Simulation summary

formula, space group, theory, reflectivity (450 nm) [%], reflectivity (550 nm) [%], reflectivity (633 nm) [%], reflectivity (650 nm) [%]
La5RhSn2, Pbam, r2SCAN, 44, 47, 49, 49